PBE0-D3(BJ) predicts that the gas-phase reaction AsMe2(SH) → AsMe2 + SH has a d_reactant(As-S), leaving ligand of 2.252 Å, a total WMBO to the leaving ligand of 0.96, a relaxed force constant (1/compliance constant) of the scissile bond of 197 N/m, a total Bader charge of the departing ligand in the reactant complex of -0.36 e and a vertical electronic dissociation energy (unrelaxed fragments) of 283 kJ/mol.